First-principles data

VRh6Ga [P4/mmm], Ru_Rh (next to 8 Rh and 4 V), sublattice concentration 1/24
functional: SevenNet-l3i5 (machine-learned potential)
substitutional energy: 0.20 eV